First-principles data

* baddeleyite (zirconia), La-Nb pair (La_{Zr}–Nb_{Zr}), most stable configuration of each charge state: DD-r²SCAN (remark: the pair may not be bound; the supercell may bias an open shell's anisotropy; not checked against measurements) lowest principal value of the elastic dipole tensor for q = -2, EF = E_VBM (positive = expansive) 13.7 eV, second-largest principal value of the elastic dipole tensor Pij at q = -2 with the Fermi level at the valence band edge (positive sign for expansion) 19.6 eV, elastic dipole tensor, max. principal value (q = -2, EF at VBM, > 0 for expansion) 28.0 eV
* non-crystalline Ga-Zn oxide of metal composition Ga:Zn = 1:5, O atom (bonded to 1 Ga and 2 Zn; 3.40 Å from the defect) at interstitial H (charge -1; as a hydroxyl; nearest metals Zn at 2.2 Å, Zn at 2.3 Å, Zn at 2.3 Å, Zn at 2.4 Å and Zn at 2.5 Å): HSE06 on r²SCAN geometries (remark: such values missed their lab check; a learned potential made the glass; it may ionize in a larger cell; metals trap two of the electrons, and in HSE06 such forms are almost never as stable as charge +1) ¹⁷O quadrupole coupling constant (C_Q) 4.33 MHz
* non-crystalline HfAl₂O₅, one H2 molecule, lowest-energy interstitial site of one cell, centre 2.27 Å from the nearest pristine host atom, shortest contact with the host H···O 2.03 Å, static configuration: r²SCAN+rVV10 (remark: a learned potential made the glass; for the intact gas, which may also react with the glass) highest harmonic eigenfrequency of the guest with the glass immobilised 4220 cm⁻¹, 2nd highest harmonic eigenfrequency of the guest with the glass immobilised 890 cm⁻¹, ω_harm of the guest (3rd highest mode, fixed host) 630 cm⁻¹, 4th highest guest harmonic frequency in the frozen-host approximation 570 cm⁻¹, 5th highest guest harmonic frequency in the frozen-host approximation 530 cm⁻¹, 6th highest guest harmonic frequency in the frozen-host approximation 350 cm⁻¹
* ditantalum nitride in P-3m1, randomly distributed Cu_Ta substitutional defects, concentration 18% on the tantalum sublattice, 12.1 per 100 sites overall: GGA-PBEsol density ρ 14.2 g/cc, volume change relative to the perfect crystal with the same number of lattice sites (uncertainty at least 0.5 percentage points) -1.8 %
* non-crystalline In-Zn oxide of metal composition In:Zn = 1:5, Zn atom (bonded to 4 O; 2.97 Å from the defect) at interstitial H (charge -1; as H on metal; nearest metals Zn at 1.7 Å, In at 1.9 Å, Zn at 2.7 Å, Zn at 2.8 Å and Zn at 3.0 Å): LAK on r²SCAN geometries (remark: such values missed their lab check; a learned potential made the glass; usually not the lowest form at this charge; includes a lasting rearrangement of the glass) ⁶⁷Zn NMR quadrupolar coupling parameter C_Q -15.6 MHz
* SiHI₂ adsorbed on the Cl-precovered (8.1 nm⁻²), Si-terminated (112) surface of tetragonal MoSi₂, in-plane cell area 1.24 nm²: rev-vdW-DF2 (remark: the surface itself rearranges; the layer rearranges into a higher form than its reference, and a lower one may exist; the layer has a lower arrangement that the search missed; may include a further rebuilding of the surface) net atoms-in-molecules (AIM) charge of the adsorbate 0.11 e, adsorption-induced work function shift Δφ -0.10 eV, highest harmonic vibrational frequency of the adsorbate 2141 cm⁻¹
* Ga on Si's site near the interface of SiO2 on the polar faces of Al0.25Ga0.75N, 5.8 Å into the amorphous SiO2 from interface 2, the N face, (000-1), of Al0.25Ga0.75N against SiO2, at a site bonded to 4 O: TASK (remark: one site in one model; one charge is only metastable; includes a wider rearrangement of the stack; involves a charge at which the stack's own anions bond to each other; the same calculation in HSE06 missed its lab check) thermodynamic charge transition level ε(+1/0) referenced to the Al₀.₂₅Ga₀.₇₅N valence band maximum -0.02 eV
* anatase-type TiO₂ doped with 1 Ti-site P and 1 O-site N per 16 formula units, energetically preferred among sampled configurations, mechanically free, P1 structure, axes a ≤ b of the anatase parent cell: DFT-LDA (remark: not checked against measurements) cell parameter a 3.708 Å, lattice constant b 3.757 Å, length of lattice vector c 9.552 Å, V_cell/Z 33.27 Å³, largest departure of a unit-cell angle from 90° 0.2 degrees
* Rh₅₀Ti₅₀ (amorphous), formed by rapid cooling of the melt: LDA on PBEsol geometries (remark: a learned potential made the glass) density of states at the Fermi level 0.87 states/(eV atom)
* antipolar Pbca phase of Hf₀.₅Zr₀.₅O₂ with Tm substituted on 18.8% of the cation sites and 4.69% of the O sites vacant for charge compensation, fully relaxed, single Hf₁₃Zr₁₃Tm₆O₆₁ SQS: HSE06 on r²SCAN+rVV10 geometries (remark: not checked against measurements; the polar phase is strongly distorted; a more distorted form of the stress-free antipolar phase is lower; 4f levels left out) highest occupied electronic level measured from that of the polar Pca2_1 structure, with energies lined up at the anions 0.00 eV, conduction band minimum relative to that of the polar Pca21 phase (aligned at the anions) 0.39 eV
* α-cristobalite SiO₂(101) slab bearing 4.9 single silanols (≡Si-OH) per square nanometer of surface, band of the Si-O stretch of OH bonded to Si (mixed with the bend of OH bonded to Si; motion of the slab's own bonds; 6 modes per cell) at the reacting site before the step O-H* + SiMe3(OEt) → O-SiMe2(OEt)* + CH4, in-plane cell area of 1.6 nm²: rev-vdW-DF2 (remark: such values missed their lab check in r2SCAN+rVV10) mean harmonic wavenumber weighted by IR intensity 894 cm⁻¹
* bare Mo(110), band of the up-and-down vibration of H bonded to three Mo (mixed with the in-plane vibration of H bonded to three Mo; one mode per cell) at the reacting site after the step SiHMe3 → SiMe3* + H*, 1.1 nm² cell: rev-vdW-DF2 (remark: such values missed their lab check in r2SCAN+rVV10; the product may have lower forms) harmonic frequency 1235 cm⁻¹
* H-passivated Si(111), reaction GeH3SiH3(g) + H* → SiH3* + GeH4(g) (exchange with a surface group; the molecule's Si atom gives one of its own H atoms to the leaving group, and takes the surface's) at a surface Si atom, in-plane supercell area of 1.15 nm²: HSE06-D3(BJ)//r²SCAN+rVV10 (remark: not checked against measurements) E(pre-reaction complex) − E(surface) − E(gas-phase reactant) -0.34 eV, energy of the separated products relative to the separated reactants -0.29 eV, net energy change for adsorption plus surface reaction, starting from separated reactants and excluding product desorption -0.53 eV, desorption energy E_des of the gaseous product 0.25 eV
* elementary step NbI₅* → NbI₄* + I* on the I-precovered (5.2 per nm²) Si-terminated NbSi₂(10-12) surface, in-plane cell area 1.53 nm²: optB88-vdW//rev-vdW-DF2 (remark: the same calculation in rev-vdW-DF2 missed its lab check on clean surfaces' barriers; only an estimate, as no saddle converged; it binds differently on the clean surface) coverage-induced shift of the transition-state energy from its clean-surface value, both relative to the gas phase 2.03 eV
* reaction SiH4* + Cl* → SiH3* + HCl* on Ru/Si-terminated CsCl-type RuSi(110) precovered with 7.2 Cl per nm², in-plane cell area 0.97 nm²: optB88-vdW//rev-vdW-DF2 (remark: the same calculation in rev-vdW-DF2 missed its lab check on clean surfaces' barriers; an adsorbed state may be short-lived; the surface itself rearranges; the layer rearranges into a higher form than its reference, and a lower one may exist) reverse activation barrier from the separately adsorbed products 0.66 eV
* a single Co adatom on Re(0001): RPBE (remark: the same calculation in r2SCAN+rVV10 missed its lab check on metal adatoms) Eb of the adatom relative to the free atom (negative = bound) -3.670 eV
* hydroxylated α-Al₂O₃(0001) slab bearing 15.3 bridging OH per square nanometer of surface, band of the C-C stretch of CH3 bonded to C (mixed with the C-C stretch of CH2 bonded to C and Si; one mode per cell) at the reacting site after the step O-H* + Si(nPr)Cl3 → O-Si(nPr)Cl2* + HCl, in-plane cell area of 1.4 nm²: r²SCAN+rVV10 (remark: not checked against measurements; the product may have lower forms) surface-normal component of the infrared intensity per cell 0.5 km/mol
* borophosphosilicate glass (BPSG) with 3 B and 2 P atoms per 14 Si atoms (Si₂₈B₆P₄O₇₅ cell), reaction P-O + H2S → P-SH + H-O of one molecule with one P-O bond, single representative site, bond length 1.59 Å, bond angle 129° at the leaving O, nearest neighbors 4 O for the attacked P and 1 P and 1 Si for the leaving O: r²SCAN+rVV10 (remark: this method missed its lab check on reaction energies; the glass is a bond-switching model) reaction energy relative to the gas-phase molecule and the pristine glass (negative = exothermic) 0.59 eV
* HZO in Pc, Sc-vacancy pair (Sc_{Hf}–V_{O}), O site, 2 Hf + 2 Zr neighbours at a mean 2.19 Å, net moment 1 μB at charge -2 and 0 μB at charge -3, metastable form at charge -3: r²SCAN (remark: the pair isn't bound at some charges; one charge would lose its carrier to a band; from an extrapolated curve; such barriers missed their lab check, and real ones can be far lower) Marcus barrier height for electron trapping at the defect with charge -2 0.29 eV
* In-Ga-Zn oxide (amorphous, 1:4:1 metal atomic ratio), O atom (bonded to 3 Ga and 1 Zn; 2.94 Å from the defect) at an O vacancy holding one H (charge -1; as H on metal; the missing O was bonded to 2 Ga and 1 Zn; nearest metals Ga at 1.5 Å, Ga at 1.5 Å, Zn at 2.1 Å, Zn at 3.5 Å and Zn at 3.6 Å): HSE06 on r²SCAN geometries (remark: such values missed their lab check; a learned potential made the glass; metals trap two of the electrons, and in HSE06 such forms are almost never as stable as charge +1) ¹⁷O quadrupole coupling constant (C_Q) -2.38 MHz
* cleavage of adsorbed cyclo[CH(SiCl₂)CHCHCHCH] into adsorbed cyclopentadienyl and adsorbed SiCl₂ on the mixed Si/Ti-terminated Ti₅Si₃(0001) surface: rev-vdW-DF2 (remark: not checked against measurements; the program warned about an electronic state) reaction energy for separately adsorbed reactants and products -1.21 eV
* gas-phase reaction Hf(N(CH3)2)3Cp + Si(NH2)4 → Hf(N(CH3)2)3(NH2) + Si(NH2)3(cyclo[CHCHCHCHCH]), second reactant: a molecular model of an amino group; surface modeled: silicon nitride: transition-state theory with Eckart tunneling on PW6B95-D3(BJ)//ωB97X-D3(BJ) (remark: not checked against measurements; another of the model's groups binds in the highest saddle, which may lie too low) log10 of the high-pressure-limit rate constant (cm³ molecule⁻¹ s⁻¹) at 100 °C -28.4, log10 of the high-pressure-limit rate constant (cm³ molecule⁻¹ s⁻¹) at 200 °C -26.1, log10 of the high-pressure-limit rate constant (cm³ molecule⁻¹ s⁻¹) at 300 °C -24.6, log10 of the high-pressure-limit rate constant (cm³ molecule⁻¹ s⁻¹) at 400 °C -23.5
* Si₃Ge (P-4m2) with a substitutional Zn concentration of 7.5×10²⁰/cm³ (6.25% of Ge lattice sites), chemically ordered alloy, periodic neutral impurities, r2SCAN lattice of the undoped host, spin-orbit coupling neglected: LAK on r²SCAN geometries (remark: the same calculation in HSE06 missed its lab check) Drude optical mass parallel to c for the rigid valence bands of the undoped host with the same number of holes 0.390 m₀, rigid-band in-plane (⊥ c) optical effective mass of the undoped host at the same hole density 0.388 m₀
* the reaction Ir(MeCp)(cod)* → Ir(cod)* + (MeCp)* on Ir(111) precovered with 7.4 O per nm², 1.61 nm² cell, cod: 1,5-cyclooctadiene: harmonic transition-state theory on rev-vdW-DF2 (remark: this method missed its lab check on clean surfaces' barriers; any barrier to entering the layer is left out; DFT didn't follow the whole path; may be too fast, as any rise to the separated fragments isn't counted) log10 of the probability of reaction per impinging gas molecule at 300 °C, provided the layer does not block it -6.4
* amorphous In-Zn oxide (In:Zn = 2:1), O atom (bonded to 3 In and 1 Zn; 2.80 Å from the defect) at an O vacancy holding one H (charge +1; as H on metal; the missing O was bonded to 2 In and 2 Zn; nearest metals Zn at 1.8 Å, Zn at 2.0 Å, In at 2.1 Å, In at 3.0 Å and In at 3.7 Å): r²SCAN (remark: not checked against measurements; a learned potential made the glass; includes a lasting rearrangement of the glass; without the cell's charged background, about 0.2 eV higher per unit of positive charge; with the core hole its sign may differ) O 1s binding energy shift without final-state effects, relative to the O average in the defect-free film 0.04 eV, O 1s BE shift (initial state only, same atom, defective minus pristine) 0.03 eV
* amorphous InGaZnO₄ surface with 6.9 OH groups per nm², band of the W-O stretch of O bonded to Ga and W (mixed with the Ga-O stretch of O bonded to Ga and W; one mode per cell) at the reacting site before the step O-WF5* + H2O → O-WF4(OH)* + HF (earlier: WF6 binds at O-H and loses F as HF), in-plane cell area of 1.2 nm²: GGA-PBEsol (remark: one small patch, and a learned potential made the glass) mean bond length ⟨r⟩ of the stretching bonds 1.802 Å
* the aqueous cleavage of the Si-O bond of Si(OH)3-OSn(OH)3 (a cluster model of a silicate of Sn) by HF, 3 further explicit waters, etchant at 1 mol/L, associative path: PBE0-D3(BJ)/SMD//B3LYP-D4 (remark: this method missed its lab check; includes the metal's uptake of water; the metal may hold too few waters; forms with a further bridge, which can be much lower, were left out) ΔG‡(TS1) vs. separated reactants (Si–F formation, 25 °C) 5.4 kJ mol⁻¹, ΔG of the first intermediate (adduct) vs. separated reactants at 25 °C -2.8 kJ mol⁻¹, Gibbs free energy of TS2 (2 H transfers) relative to the separated reactants at 25 °C 11.8 kJ mol⁻¹, Gibbs energy ΔG of the 2nd intermediate (addition complex) relative to the infinitely separated reactants at 25 °C -22.2 kJ mol⁻¹, G(TS3, Si-O breaking) − ΣG(isolated reactants) at 25 °C -5.2 kJ mol⁻¹
* m-hafnium oxide, Y-Cu pair (Y_{Hf}–Cuᵢ), charge -2, atom: O with 1 Cu at 2.00 Å, 2 Hf at 2.07 to 2.12 Å and 1 Y at 2.31 Å, 2.0 Å from the defect: r²SCAN ΔSCF (remark: such values missed their lab check) ΔEB(O 1s) relative to the same site in the perfect lattice -0.85 eV, ΔEB(O 1s) relative to the perfect-crystal O site average -1.10 eV, O 1s BE shift due to initial-state effects, relative to the same lattice site in the pristine bulk -0.41 eV, screening contribution to the O 1s binding-energy shift with respect to the corresponding site in the pristine crystal -0.44 eV
* Ge(GeH₃)(OH)₂-GeH₃ + HF reaction in water (Ge-Ge cleavage, Ge cluster model), 1 extra explicit H2O, etchant concentration 1 mol/L, direct, adduct-free: r²SCAN-D4/SMD//B3LYP-D4 (remark: this method missed its lab check) relative Gibbs energy of the pre-reactive complex (25 °C, separated reactants as zero) 10.8 kJ mol⁻¹, first-step activation free energy measured from the separated reactants (Ge–F formation with Ge–Ge scission and H transfer, 25 °C) 166.6 kJ mol⁻¹, Gibbs free energy of the intermediate (bond cleaved, new group on the central atom) relative to the separated reactants at 25 °C 133.8 kJ mol⁻¹, relative free energy of the second transition structure (H transfer) at 25 °C, with the sum of the isolated reactants set to zero 135.5 kJ mol⁻¹, ΔG(separated reactants → product complex) at 25 °C -10.5 kJ mol⁻¹
* Ge dangling bond back-bonded to three Ge atoms near the GeO₂/Ge(001) interface, 1.5 Å into the Ge from interface 2, total charge 0, reaction: Ge• + NH3 → Ge-NH2 + H: HISS (remark: one path at one site in one model; the bonds that change differ from those named; the released atom ends up bonded, not free; not checked against measurements) energy change from the isolated neutral dangling bond and gaseous NH₃ to the initial state 0.06 eV, transition-state energy relative to the isolated neutral dangling bond and gas-phase NH₃ 1.36 eV
* reaction Co(acac)3* → Co(CH3C(O)CHC(CH2)O)(acac)2* + H* on Co/Si-terminated CoSi(100) precovered with 1.9 N(CH3)2 per nm², 1.56 nm² cell, acac: acetylacetonate: rev-vdW-DF2 (remark: this method missed its lab check on clean surfaces' barriers; any barrier to entering the layer is left out) transition-state level on the energy profile, with the gas-phase reactant as zero -0.60 eV
* cubic SrTiO3 (Pm-3m) with Sb on 3.7% of the Ti sites (6.2×10²⁰ cm⁻³), periodic array of neutral dopants, at the undoped r2SCAN lattice, no spin-orbit coupling: LAK on r²SCAN geometries (remark: the same calculation in HSE06 missed its lab check; forms that distort the whole host were lower) calculated change in Eg on adding as many electrons to the undoped host in jellium 0.053 eV, optical mass m_opt with the donors replaced by host atoms and jellium at the same free-electron count 0.750 m₀, unscreened ωp of the jellium-compensated pristine host at equal electron concentration 1.07 eV